Simulation summary

When As on Si's site next to interstitial O in 4H-SiC [P63mc] (4H polytype, charge -1, on the Si site with 4 C at 1.88 to 1.89 Å) is calculated with r2SCAN (remark: such values missed their lab check), the initial-state C 1s binding-energy shift from the perfect crystal (mean over 2 atoms 1.7 Å from the defect's centre) is 0.18 eV, the initial-state Si 2p binding-energy shift from the perfect crystal (mean over 2 atoms 2.1 Å from the defect's centre) is -0.51 eV, the initial-state C 1s binding-energy shift from the perfect crystal (one atom 2.5 Å from the defect's centre) is -1.13 eV, the initial-state Si 2p binding-energy shift from the perfect crystal (mean over 2 atoms 2.6 Å from the defect's centre) is -0.26 eV, the initial-state C 1s binding-energy shift from the perfect crystal (one atom 2.7 Å from the defect's centre) is 0.54 eV and the initial-state C 1s binding-energy shift from the perfect crystal (one atom 2.8 Å from the defect's centre) is -0.66 eV.
We ran r2SCAN on substitutional Y in diamond (C) (defect charge of -1) (remark: such values missed their lab check) and found that its initial-state C 1s binding-energy shift from the perfect crystal (one atom 2.0 Å from the defect's centre, the lower in value of 2 sorts there) is -3.61 eV, its initial-state C 1s binding-energy shift from the perfect crystal (mean over 3 atoms 2.0 Å from the defect's centre, the higher in value of 2 sorts there) is -3.55 eV, its initial-state C 1s binding-energy shift from the perfect crystal (mean over 9 atoms 2.6 Å from the defect's centre, the lower in value of 2 sorts there) is -0.72 eV, its initial-state C 1s binding-energy shift from the perfect crystal (mean over 3 atoms 2.6 Å from the defect's centre, the higher in value of 2 sorts there) is -0.67 eV and its initial-state C 1s binding-energy shift from the perfect crystal (one atom 4.0 Å from the defect's centre) is -0.73 eV.